O-decorated V_N near the interface between Al₂O₃ and GaN(0001), at a depth of 0.9 Å in GaN, measured from interface 2 between its N face (0001̄) and Al₂O₃ | HISS (remark: one site in one model; not checked against measurements) | passivation reaction energy relative to O₂ molecules, with the Fermi level at GaN midgap (negative if exothermic): -5.32 eV | passivation reaction energy (negative if exothermic) from H2O, releasing H2 (Fermi level at mid-gap of GaN): -2.57 eV
MnP-type NiSi with Ag substituted on Si sites at the (011) twin boundary, Γ = 1/0.66 atoms/nm² | RPBE (remark: not checked against measurements) | Δ(2γ_int) per solute atom in the Rice-Wang model, solute at its most stable site on either fracture surface (negative = embrittling): -1.19 eV
amorphous InGaZnO4 with 6.9 OH per nm², band of the O-H stretch of OH bonded to Ga (one mode per cell) at the reacting site before the step O-H* + TiCl4 → O-TiCl3* + HCl, 1.2 nm² cell | DFT-PBEsol (remark: one small patch, and a learned potential made the glass) | average length of the stretching bonds: 0.971 angstrom
hexagonal GaN, (Fᵢ + B(Ga)) complex, charge -1, C3v symmetry, local vibrational mode: the 2nd highest of 7 | HSE06 at r²SCAN's lattice | vibrational frequency in the harmonic approximation: 832 cm^-1
Ir(111), with a quarter layer of O in fcc hollows (2×2), band of the rock of CH2 bonded to two C (mixed with the twist of CH2 bonded to C and Ir; bend of CH bonded to two C and Ru; the higher in wavenumber of 2 such; one mode per cell) at the reacting site after the step Ru(EtCp)2 → C14H17Ru* + H* (Ru(EtCp)2 dissociates at a C-H bond of an ethyl's CH3), cell area 1.0 nm² | r²SCAN+rVV10 (remark: such values missed their lab check in r2SCAN+rVV10; the product may have lower forms) | vibrational frequency in the harmonic approximation: 857 cm^-1 | ω_harm (D in place of H): 657 cm^-1
hexagonal La2O3 [P-3m1], Cr on La's site, net spin 1 μB at charge +2 and 2 μB at charge +1 | HISS (remark: such values missed their lab check) | PL FWHM (0 K, electron capture, initial charge +2): 0.56 eV
alpha-Al₂O₃, (Y(Al) + Ge(Al)) complex, charge 0, spin 1/2, about C3 symmetry, nucleus: Al with 6 O at 1.83 to 2.00 Å, 3.6 Å from the atom with the most spin, mean of 3 alike | PBEsol on HSE06 geometries (remark: this charge is never the stable one) | ²⁷Al quadrupolar coupling constant: 3.00 MHz | spin density integrated over the atom's Voronoi cell: 0.003 electrons
a single B adatom on Ag(100) | r²SCAN+rVV10 | distance to the closest Ag atom at the energetically most favorable site: 2.16 angstrom | Δz from the clean surface's topmost atom, at the most stable binding site: 0.30 angstrom | Bader charge at the most stable site: -0.02 e | unsigned Hirshfeld spin moment of the adatom in its ground-state adsorption site: 0.00 μ_B